Calculated properties

Formula  Symmetry  System  Method  Result
Al2CdS3Se  P1  S_Se[0] center, 35 atoms per supercell, pure elements as reference  MACE-MPA-0 (machine-learned potential)  defect formation energy -0.3 eV
AsCNbTa  P-3m1  Sn_As center, 1 in every 8 substituted  SevenNet-0 (machine-learned potential)  substitution energy 1.1 eV
MnS4Ti  P2/m  2D slab, N = 2 layers  r²SCAN+rVV10  cleavage energy 0.3 J/m²
LiDySe2  R-3m  neutral Li vacancy, 28-atom cell, from the pure elements  DFT-PBEsol  defect formation energy 2.7 eV
(1 0 0) Al6P5Sb surface  C2  d_slab = 17.7 Å  HISS  electron affinity 4.3 eV
(0 1 0) HfPtSi surface  P21/m  d_slab = 3.9 Å  rev-vdW-DF2  density of states within about 0.2 eV of the Fermi level 0.473 states/eV per atom
NbPd  -  (100)-cut slab, ca. 9 Å thick, in the ordered crystal's own setting, outermost Nb sites occupied by V  DFT-HSE06  net moment 0.4 μB per atom
O2SW  Cmmm  -  DFT-PBEsol  density of states within about 0.4 eV of the Fermi level 0.286 states/eV per atom
Nb2Tl5S4Br9  C2/m  Pb substituting for Tl (6-fold site), 1 in 10  TASK  calculated widest gap near the Fermi level 2.209 eV; calculated gap between filled and empty levels 0.000 eV
Ag2I4Mg  I-42m  -  GFN1-xTB (tight binding)  volume 37 Å³ per atom
Rh5Zn  -  (101) film, about 10 Å thick ({331} on the underlying cubic axes)  DFT-HSE06  work function 4.6 eV
C2LuMn2  Fddd  -  DFT-PBEsol  volume 11 Å³ per atom